Simulation summary

* α-cristobalite SiO2(101) with 4.9 single silanols per nm², band of the twist of SiH2 bonded to two O (one mode per cell) at the reacting site after the step O-SiH3* + H2O → O-SiH2(OH)* + H2 (earlier: SiH3(NiPr2) binds at O-H and loses NiPr2 as HNiPr2), 1.6 nm² cell: r2SCAN+rVV10 (remark: the product may have lower forms) assigned motion's contribution to the vibrational band 79 %